Calculated properties

ωB97M-V//ωB97X-D3(BJ) run on gas-phase dissociative electron attachment e⁻ + LaH(tBu)2 → La(tBu)2 + H⁻ (remark: not checked against measurements) finished: thermochemical onset at 0 K = 2.27 eV
CCSD(T)//ωB97X-D3(BJ) run on gas-phase dissociative electron attachment e⁻ + MoCp(NH2)2 → MoCp(NH2)⁻ + NH2 (remark: not checked against measurements; a ground state's spin is unsure; spin-contaminated) finished: thermochemical onset at 0 K = 2.61 eV
CCSD(T)//ωB97X-D3(BJ) run on the gas-phase ion-pair formation e⁻ + Si(NH2)(OMe)3 → Si(OMe)3⁺ + NH2⁻ + e⁻ (remark: not checked against measurements) finished: thermochemical onset at 0 K = 10.26 eV
ωB97M-V//ωB97X-D3(BJ) run on gas-phase ion-pair formation e⁻ + P(SiMe3)Cl2 → PCl2⁻ + SiMe3⁺ + e⁻ (remark: not checked against measurements) finished: thermochemical onset at 0 K = 7.41 eV
ωB97M-V//ωB97X-D3(BJ) run on gas-phase ion-pair formation e⁻ + NbCl5(NHMe2) → NbCl4(NHMe2)⁺ + Cl⁻ + e⁻ (remark: not checked against measurements) finished: thermochemical onset at 0 K = 6.55 eV
CCSD(T)//ωB97X-D3(BJ) run on gas-phase dissociative ionization e⁻ + La(NH2)(NMe2)2 → La(NMe2)2 + NH2⁺ + 2 e⁻ (remark: not checked against measurements) finished: thermochemical onset at 0 K = 15.04 eV
PBE0-D3(BJ)//ωB97X-D3(BJ) run on gas-phase dissociative electron attachment e⁻ + CoCp(CO)(OH2) → CoCp(CO)⁻ + H2O (remark: not checked against measurements; a ground state's spin is unsure) finished: thermochemical onset at 0 K = -0.54 eV
B2GP-PLYP-D3(BJ)//ωB97X-D3(BJ) run on the gas-phase dissociative ionization e⁻ + MnCp(CO)2(NH3) → MnCp(CO)2 + NH3⁺ + 2 e⁻ (remark: not checked against measurements; the double hybrid and the other functionals disagree; a ground state's spin is unsure; spin-contaminated) finished: thermochemical onset at 0 K = 11.86 eV